* Lu2AlSi2 [No. 71]: PBEsol resistivity anisotropy ρ_max/ρ_min 2.74, phonon-limited resistivity along the most conductive direction at room temperature 13.57 μΩ-cm, resistivity of a square wire of width 8 nm at room temperature 21.6 μΩ-cm, electron momentum relaxation time at room temperature (Drude model) 12.0 fs, plasma frequency (PBEsol) 4.42 eV, Ziman resistivity ρe-ph at T = 77 K 2.66 μΩ-cm
* NbS [No. 187]: PBEsol resistivity anisotropy ρ_max/ρ_min 1.79, phonon-limited resistivity along the most conductive direction at room temperature 11.29 μΩ-cm, resistivity of a square wire of width 8 nm at room temperature 16.9 μΩ-cm
* YbPd2Ge2 [No. 139]: PBEsol resistivity anisotropy ρ_max/ρ_min 1.43, phonon-limited resistivity along the most conductive direction at room temperature 24.08 μΩ-cm, resistivity of a square wire of width 8 nm at room temperature 34.6 μΩ-cm, electron momentum relaxation time at room temperature (Drude model) 7.5 fs, plasma frequency (PBEsol) 4.66 eV, Ziman resistivity ρe-ph at T = 77 K 6.34 μΩ-cm
* HfBiH [P4/nmm]: PBEsol resistivity anisotropy ρ_max/ρ_min 1.38, phonon-limited resistivity along the most conductive direction at room temperature 54.98 μΩ-cm, resistivity of a square wire of width 8 nm at room temperature 102.6 μΩ-cm